First-principles data

crystal, space group, case, theory, remark, result
amorphous Ni55W45 with one added Cu atom, -, "relaxed from the largest voids, mean over sites", PBEsol on r²SCAN geometries, not checked against measurements; a learned potential made the glass, "solution energy relative to bulk Cu 0.34 eV; E_sol(TS) of the lowest-barrier hop, ref. bulk Cu 2.16 eV"
Mo, Im-3m, "interstitial N, most stable site, N next to 6 Mo, N taken from N2 gas", DFT (r2SCAN), this method missed its lab check on heats of solution, E_sol (no ZPE) 0.58 eV; E_sol (with ZPE) 0.60 eV
a-SiBCN containing 8 at.% H (Si28B24N54C8H10 cell), -, "one N2 molecule, at one cell's lowest site, centred 2.71 Å from the nearest atom of the undisturbed glass, closest contact N to H 2.45 Å", rev-vdW-DF2 on r²SCAN+rVV10 geometries, "not checked against measurements; the glass is a bond-switching model; for the intact gas, which may also react with the glass", "insertion energy (from the gas phase, negative when bound) -0.15 eV"
OSG (SiCOH) with two methyl groups per three Si atoms (modeled as Si27C18O45H54), -, "one Kr atom, at one cell's lowest site, centred 2.87 Å from the nearest atom of the undisturbed glass, closest contact Kr to H 2.97 Å", rev-vdW-DF2 on r²SCAN+rVV10 geometries, not checked against measurements; the glass is a bond-switching model, "insertion energy (from the gas phase, negative when bound) -0.21 eV"
"hydrogenated amorphous silicon, with 10% H (modelled as H12Si108)", -, "one CH4 molecule, at one cell's lowest site, centred 2.09 Å from the nearest atom of the undisturbed glass, closest contact H to H 2.06 Å", PBE0-D3(BJ) on r²SCAN+rVV10 geometries, not checked against measurements; a learned potential made the glass, "insertion energy (from the gas phase, negative when bound) 0.08 eV"
single Ca interstitial in H-free a-SiOC containing 9% C, -, "charge +2, Fermi level at mid-gap, mean over cells' lowest sites", r²SCAN+rVV10 on r²SCAN geometries, not checked against measurements; the glass is a bond-switching model, solution energy relative to bulk Ca -2.19 eV; solution energy (atomic Ca reference) -4.43 eV
NiAl (nickel monoaluminide), #221, Na substituting for Ni (Na_Ni), PBEsol on r²SCAN geometries, not checked against measurements, solution energy of Na relative to bulk Na and bulk Ni 3.37 eV
an extra Cd atom in fluorosilicate glass (SiOF) with 7% F, -, "charge +2, Fermi level at mid-gap, mean over cells' lowest sites", HSE06 on r²SCAN geometries, not checked against measurements; the glass is a bond-switching model, solution energy (atomic Cd reference) 1.81 eV
Al3Sc (scandium trialuminide), #221, Ti substituting for Al (Ti_Al), optB86b-vdW on r²SCAN geometries, not checked against measurements, solution energy of Ti relative to bulk Ti and bulk Al 0.71 eV
an extra Ca atom in organosilicate glass (SiCOH) with one methyl group to each Si, -, "charge 0, mean over cells' lowest sites", DFT (r2SCAN), not checked against measurements; the glass is a bond-switching model, solution energy relative to bulk Ca 0.00 eV; solution energy (atomic Ca reference) -2.10 eV
amorphous Ru70Ta30 with one added Ag atom, -, "relaxed from the largest voids, mean over sites", PBEsol on r²SCAN geometries, not checked against measurements; a learned potential made the glass, "solution energy relative to bulk Ag 1.33 eV; E_sol(TS) of the lowest-barrier hop, ref. bulk Ag 3.19 eV"
amorphous CaMgSi2O6 with one added Cu atom, -, "charge +1, Fermi level at mid-gap, mean over cells' lowest sites", DFT (r2SCAN), not checked against measurements; a learned potential made the glass, solution energy relative to bulk Cu 1.01 eV; solution energy (atomic Cu reference) -2.89 eV
an extra Ir atom in organosilicate glass (SiCOH) with two methyl groups to three Si, -, "charge +2, Fermi level at mid-gap, mean over cells' lowest sites", HSE06 on r²SCAN geometries, not checked against measurements; the glass is a bond-switching model, solution energy (atomic Ir reference) 0.86 eV
an extra W atom in amorphous Ru50Zr50, -, "relaxed from the largest voids, mean over sites", DFT (r2SCAN), not checked against measurements; a learned potential made the glass, solution energy relative to bulk W 1.37 eV
an extra Ru atom in amorphous SiOCN with 11% H, -, "charge +1, Fermi level at mid-gap, mean over cells' lowest sites", DFT (r2SCAN), not checked against measurements; the glass is a bond-switching model, solution energy relative to bulk Ru 4.12 eV; solution energy (atomic Ru reference) -2.15 eV
Si32C16O48H32 model of organosilicate glass (SiCOH) in which one bridge in four is CH2, -, "one CO2 molecule, at one cell's lowest site, centred 3.02 Å from the nearest atom of the undisturbed glass, closest contact O to H 2.64 Å", rev-vdW-DF2 on r²SCAN+rVV10 geometries, not checked against measurements; the glass is a bond-switching model, "insertion energy (from the gas phase, negative when bound) -0.38 eV"
amorphous Al2O3 with one added Ge atom, -, "charge +2, Fermi level at mid-gap, mean over cells' lowest sites", DFT (r2SCAN), not checked against measurements; a learned potential made the glass, solution energy relative to bulk Ge 1.55 eV; solution energy (atomic Ge reference) -2.33 eV
amorphous Al2SiO5, -, "one H2O molecule, at one cell's lowest site, centred 1.87 Å from the nearest atom of the undisturbed glass, closest contact H to O 1.39 Å", PBE0-D3(BJ) on r²SCAN+rVV10 geometries, "not checked against measurements; a learned potential made the glass; for the intact gas, which may also react with the glass", "insertion energy (from the gas phase, negative when bound) -1.39 eV"
Ni3Al (trinickel aluminide), #221, "H at a vacancy trap on the Ni sublattice, H next to 5 Ni, including the vacancy's formation, H taken from H2 gas, removed Ni referred to the pure element", DFT (r2SCAN), "not checked against measurements; run without spin, though r2SCAN would give the crystal moments", E_sol (no ZPE) 0.94 eV; E_sol (with ZPE) 0.97 eV
HfO2 (amorphous), -, "one N2 molecule, at one cell's lowest site, centred 1.96 Å from the nearest atom of the undisturbed glass, closest contact N to O 2.23 Å", r²SCAN+rVV10, "not checked against measurements; a learned potential made the glass; for the intact gas, which may also react with the glass", "insertion energy (from the gas phase, negative when bound) 1.63 eV; ZPE correction to E_sol 0.10 eV"
organosilicate glass (SiCOH) with one methyl group to each Si (modelled as Si22C22O33H66), -, "one He atom, at one cell's lowest site, centred 2.59 Å from the nearest atom of the undisturbed glass, closest contact He to H 2.63 Å", PBE0-D3(BJ) on r²SCAN+rVV10 geometries, not checked against measurements; the glass is a bond-switching model, "insertion energy (from the gas phase, negative when bound) -0.03 eV"
amorphous InGaZnO4 with one added Be atom, -, "charge +2, Fermi level at mid-gap, mean over cells' lowest sites", PBEsol on r²SCAN geometries, not checked against measurements; a learned potential made the glass, solution energy relative to bulk Be -5.09 eV; solution energy (atomic Be reference) -9.07 eV
HfSiO4 (amorphous), -, "one N2 molecule, at one cell's lowest site, centred 3.1 Å from the nearest atom of the undisturbed glass, closest contact N to Hf 2.71 Å", rev-vdW-DF2 on r²SCAN+rVV10 geometries, not checked against measurements; a learned potential made the glass; bonds of the glass change, "insertion energy (from the gas phase, negative when bound) -0.39 eV"
Ta2C (tantalum hemicarbide), #164, "Co substituting for C (Co_C), rich limits set by the pure elements or spontaneous vacancies, ignoring other compounds", PBEsol on r²SCAN geometries, not checked against measurements, "solution energy of Co under Ta-rich conditions, relative to bulk Co 3.70 eV; solution energy of Co under C-rich conditions, relative to bulk Co 5.70 eV"